Computed values

We ran r2SCAN meta-GGA on Ge2Sb2TaZr (space group P4mm, No. 99) and found that its bare Drude plasma energy is 3.23 eV, its smallest principal Drude plasma energy ħω_p is 1.64 eV, its lowest-energy plasmon is 18.11 eV, its solar absorptance of an opaque sample is 51 %, its light transmittance τ_v of a 10 nm layer is 18 % and its hyperbolic spectral bandwidth Δ(ħω) is 0.00 eV.

When the cesium magnesium manganese chloride CsMgMnCl6 (space group C2, No. 5) is calculated with r²SCAN+U+rVV10, the 5p orbital population per Cs atom (occupied states) is 6.0, the DOS-weighted average of E − E_VBM over occupied Cs 5p states is -6.58 eV, the 3d orbital population per Mn atom (occupied states) is 5.0, the DOS-weighted average of E − E_VBM over occupied Mn 3d states is -3.76 eV, the 3p orbital population per Cl atom (occupied states) is 5.6 and the DOS-weighted average of E − E_VBM over occupied Cl 3p states is -2.02 eV.

We ran r2SCAN meta-GGA on the titanium germanide Ti3Ge (space group I-4, No. 82) and found that its fractional change in magnetic moment per fractional change in volume is 8.24 and its incompressibility K is 127 GPa.

When the cadmium neptunium titanium oxide CdNpTiO6 (space group P-31c, No. 163) is calculated with r²SCAN+U, the net spin moment is 0.1 μ_B/atom.